InAl4Sb3As2 (space group I-4m2)
functional: HSE06
bulk modulus: 60 GPa

PdNi2Ge (space group P4/mmm)
functional: MACE-MPA-0 (machine-learned potential)
bulk modulus: 183 GPa